Calculated properties

- the reaction BH3* + I* → BH2* + HI* on Mo(321): rev-vdW-DF2 dTS(B-H), breaking bond 3.13 Å, H···I distance in the TS geometry (bond making) 1.71 Å, ν‡ (magnitude of the imaginary frequency, fixed slab) 170 cm⁻¹, total net Bader charge of the adsorbed species in the TS geometry -0.92 e, ZPE correction to Ea,fwd -0.14 eV
- BHCl2(ads) → BCl2(ads) + H(ads) on the W(110) surface: rev-vdW-DF2 dTS(B-H), breaking bond 1.90 Å, ν‡ (magnitude of the imaginary frequency, fixed slab) 803 cm⁻¹, total net Bader charge of the adsorbed species in the TS geometry -1.01 e, ZPE correction to Ea,fwd -0.12 eV